Q: What does PBEsol give for BeMg3S2Se2 in R3m (-0.75% biaxial strain in the (10-10) plane)?
A: The electron band mass is 0.24 m_e.

Task: estimate the HSE06 result for K2TlPO4 in Imm2.
Answer: calculated minimum direct band gap 5.059 eV and 50th-percentile optical transition energy 11.20 eV

Task: estimate the PET-OMAD-S (machine-learned potential) result for PbSn2ZnS4 in P2/m.
Answer: modulus of rigidity (Hill average) 21.78 GPa, modulus of elasticity (Hill average) 58.51 GPa, ν_H 0.343, aggregate compressional wave velocity V_P 3.900 km/s, polycrystalline shear wave velocity 1.906 km/s and θ_D from elastic constants 227.2 K

Task: estimate the r²SCAN result for In9SnBi2 in P4/mmm.
Answer: lattice parameter a 4.588 Å, unit-cell edge length c 15.85 Å, density 7.814 g/cc, average nearest-neighbor distance ⟨d_NN⟩ 3.245 Å, shortest Sn nearest-neighbour distance 3.244 Å and longest center-to-vertex distance in the Sn coordination polyhedron 3.420 Å

Task: estimate the PBEsol+D3 result for C6H6N2O2 in Pna2_1 (at 2 GPa).
Answer: electron band mass 2.46 m_e

Q: What does r²SCAN give for HfTa2VC3 in R3m?
A: The lattice parameter a is 3.120 Å, the unit-cell edge length c is 30.33 Å, the density is 12.22 g/cc and the average nearest-neighbor distance ⟨d_NN⟩ is 2.168 Å.

Task: estimate the OFR2 result for MgPd5Al4 in P4/mmm (biaxially strained by -3% in the (100) plane) (remark: doubtful).
Answer: strain-induced change in total energy 10.74 meV atom⁻¹

Q: What does PET-OMAD-S (machine-learned potential) give for Ca3YPt4 in I4/mmm?
A: The modulus of rigidity (Hill average) is 30.42 GPa, the modulus of elasticity (Hill average) is 81.43 GPa, the c11 is 133.4 GPa, the c12 is 48.30 GPa, the c13 is 70.64 GPa and the c33 is 109.6 GPa.

Task: estimate the HSE06 result for Al2B2P3Sb in P3m1 (remark: doubtful: it includes the strain energy of another functional's geometry).
Answer: heat of formation -0.1 eV atom⁻¹

Task: estimate the r²SCAN result for BaAs3 in P2_1/c.
Answer: absorption edge at α = 10 μm⁻¹ 1.691 eV, R(589 nm) 40.81 %, RI at 589 nm 4.172, k (589 nm) 1.203, RI at 193 nm 1.459 and k (193 nm) 2.326

Task: estimate the MACE-MPA-0 (machine-learned potential) result for Rb2LiCrH6 in P-3m1 (remark: without LO-TO splitting).
Answer: highest optical phonon frequency at Γ 1440 1/cm

Task: estimate the LDA result for MgAu2SiS4 in I-42m.
Answer: heat of formation -0.6 eV atom⁻¹